First-principles data

* amorphous SiO₂ with 4.1 OH/nm², reaction O-H* + SiH3(NMe2) → O-SiH3* + HNMe2 (first ligand exchange), 1.45 nm² supercell: r²SCAN+rVV10 (remark: this method missed its lab check on barriers; a lower path may exist; one patch of a glass that a learned potential made) activation barrier (from the adsorbed state) 0.13 eV, transition-state energy (relative to the separated reactants) -0.69 eV, reverse barrier (from the adsorbed products) 0.55 eV, overall barrier (largest rise from any state to a later one, desorption included) 0.66 eV
* low-density amorphous InGaZnO₄ (4.75 g/cm³), O atom (bonded to 2 Ga and 1 Zn; 3.38 Å from the defect) at an O vacancy holding one H (charge +1; as H on metal; the missing O was bonded to 3 In; nearest metals In at 2.0 Å, In at 2.2 Å, In at 2.3 Å, Ga at 3.2 Å and Zn at 3.6 Å): LAK on r²SCAN geometries (remark: such values missed their lab check; a learned potential made the glass) quadrupole coupling C_Q of ¹⁷O 5.27 MHz
* bare monoclinic HfO2(-111), F atom (bonded to Hf of the surface; F-surface Hf 1.96 Å) of reacted NF3 (split into NO (with O from the slab, with no bond to the surface) and 3 × F (on Hf)), coverage 0.76 per nm²: r²SCAN on r²SCAN+rVV10 geometries (remark: other products may be lower) Bader charge of F (ground state) -0.73 e, Bader charge of F (with the core hole, counting its charge) 0.02 e, adsorbate's gain of Bader electrons with the core hole (which overstates the charge transfer) 0.21
* Mo(110), with half a layer of O in threefold hollows (2×1), surface Mo atom (bonded to O and 10 Mo, and to Cl of the adsorbate; 1.1 Å below the adsorbate-free surface's top heavy atom; one of 4 alike) beside the adsorbed product of the step TiCl4 → TiCl3* + Cl*, coverage 0.89 per nm²: PBEsol ΔSCF on r²SCAN+rVV10 geometries (remark: its lab check passed, but had no case like this; the product may have lower forms) core-level Mo 3d5/2 binding energy (from the Fermi level, calibrated to one measured line) 228.00 eV, core-level Mo 3d5/2 binding-energy shift (relative to the substrate's own line) 0.11 eV
* single F-for-Si substitution in the terminating Co/Si plane of CoSi₂(110), F displaced from the lattice site after relaxation: RPBE on rescaled rev-vdW-DF2 geometries (remark: the same calculation in rev-vdW-DF2 missed its lab check on pure metals) substitution energy (F taken from gaseous HF minus ½ H2, Si returned to solid Si) 0.20 eV, segregation energy (from the like site 3.8 Å deep, negative if this site is favored) -2.91 eV
* CH₂NC(CH₃)NC* dissociation to CHNC(CH₃)NC* + H* at the (0001) surface of ruthenium: r²SCAN+rVV10//rev-vdW-DF2 (remark: the same calculation in rev-vdW-DF2 missed its lab check) activation barrier from the adsorbed reactant 0.27 eV
* fluorinated β-Ga₂O₃(010) with 11.6×10¹⁴ F/cm², top Ga atom (originally bonded to 3 F and 2 O) carrying 3 Cl (the surface has 3 F fewer), 1.37 nm² supercell: r²SCAN+rVV10 (remark: a state may be metastable; the surface is metastable, as it has a lower form) Bader charge of the Ga atom 1.83 e, total Bader charge of the ligands -1.58 e, outward displacement of the Ga atom 1.50 Å, length of the Ga atom's shortest bond to the surface 1.84 Å, number of the Ga atom's remaining bonds to the surface 2
* gas-phase ion-pair formation e⁻ + As(tBu) → As⁻ + tBu⁺ + e⁻: B2GP-PLYP-D3(BJ)//ωB97X-D3(BJ) (remark: not checked against measurements) thermochemical threshold energy at 0 K 8.05 eV
* amorphous In-Zn oxide (In:Zn = 1:5), metal atom (of those within 4 Å) whose 1s level changes most at an O vacancy (charge +2): r²SCAN ΔSCF (remark: not checked against measurements; a learned potential made the glass; without the cell's charged background, about 0.2 eV higher per unit of positive charge; some sites include a lasting rearrangement of the glass) core-level Zn 2p binding-energy shift (relative to its element's mean in the defect-free film, mean over 7 sites where that is Zn) 0.52 eV, core-level Zn 2p binding-energy shift (relative to its element's mean in the defect-free film, lowest of 7 sites where that is Zn) -0.07 eV, core-level Zn 2p binding-energy shift (relative to its element's mean in the defect-free film, highest of 7 sites where that is Zn) 0.89 eV
* rutile-structured TiO₂ with Ti-site Ce substitution (4 in 8 f.u.), one special quasirandom structure, stress-free, space group P1: HSE06 on r²SCAN+rVV10 geometries (remark: not checked against measurements; the rutile cell is partly reconstructed) computed band gap 3.28 eV
* gas-phase ion-pair formation e⁻ + SnCl2(NMe3) → SnCl2⁻ + NMe3⁺ + e⁻: PBE0-D3(BJ)//ωB97X-D3(BJ) (remark: not checked against measurements) thermochemical threshold energy at 0 K 7.09 eV
* gas-phase reaction Al(N(CH3)2)I2 → AlHI2 + CH3NCH2: RPBE//PBE0-D3(BJ) (remark: not checked against measurements) reaction enthalpy at 298 K 141.3 kJ/mol